DFT results

With r²SCAN, we obtain for Mn3SnC (Pm-3m, #221) a mean on site force constant (Mn) of 132 N/m, a mean on site force constant (Sn) of 107 N/m and a mean on site force constant (C) of 200 N/m.
Calculations on La2ZnRuO6 (R-3, #148) with r²SCAN yield a mean on site force constant (La) of 156 N/m, a mean on site force constant (Zn) of 149 N/m, a mean on site force constant (Ru) of 511 N/m and a mean on site force constant (O) of 152 N/m.
Calculations on Cd4Te3Se (Pmm2, #25) with r2SCAN+rVV10 yield a mean on site force constant (Cd) of 79 N/m, a mean on site force constant (Te) of 108 N/m and a mean on site force constant (Se) of 107 N/m.
Calculations on langasite-type Ba3Ga3NbSi2O14 with r²SCAN yield a mean on site force constant (Ba) of 107 N/m, a mean on site force constant (Ga) of 357 N/m, a mean on site force constant (Nb) of 447 N/m, a mean on site force constant (Si) of 731 N/m and a mean on site force constant (O) of 258 N/m.
With r²SCAN, we obtain for alpha-P3N5 (C2/c, #15) a mean on site force constant (P) of 827 N/m and a mean on site force constant (N) of 528 N/m.
With r²SCAN, we obtain for BaRhIn2 (Cmcm) a mean on site force constant (Ba) of 58 N/m, a mean on site force constant (Rh) of 77 N/m and a mean on site force constant (In) of 82 N/m.
With r²SCAN, we obtain for Cu2ZnSiTe3S (Cm, #8) a mean on site force constant (Cu) of 69 N/m, a mean on site force constant (Zn) of 78 N/m, a mean on site force constant (Si) of 186 N/m, a mean on site force constant (Te) of 135 N/m and a mean on site force constant (S) of 145 N/m.
Calculations on Sc2CrIr5B2 (P4/mbm, #127) with r²SCAN yield a mean on site force constant (Sc) of 154 N/m, a mean on site force constant (Cr) of 189 N/m, a mean on site force constant (Ir) of 244 N/m and a mean on site force constant (B) of 171 N/m.
Calculations on triplite (Mn2(PO4)F) with r2SCAN+U yield a mean on site force constant (Mn) of 142 N/m, a mean on site force constant (P) of 1008 N/m, a mean on site force constant (O) of 335 N/m and a mean on site force constant (F) of 81 N/m.
Calculations on AcOCl (P4/nmm, #129) with r²SCAN yield a mean on site force constant (Ac) of 186 N/m, a mean on site force constant (O) of 132 N/m and a mean on site force constant (Cl) of 48 N/m.
With r2SCAN+U, we obtain for SrCo4O8 (C2/m, #12) a mean on site force constant (Sr) of 90 N/m, a mean on site force constant (Co) of 533 N/m and a mean on site force constant (O) of 255 N/m.
With r²SCAN, we obtain for Zr5ZnSb3 (P63/mcm, #193) a mean on site force constant (Zr) of 153 N/m, a mean on site force constant (Zn) of 120 N/m and a mean on site force constant (Sb) of 150 N/m.